Computed values

* tetragonal Pb₂ZrTiO₆ (P4mm, #99), biaxially strained by -3% in the (100) plane: GGA-PBEsol (remark: without LO-TO splitting) top optical phonon 794 cm⁻¹
* Si2GeSn (Pmm2), +2% biaxial strain in the (001) plane: GGA-PBE (remark: without LO-TO splitting) top optical phonon 411 cm⁻¹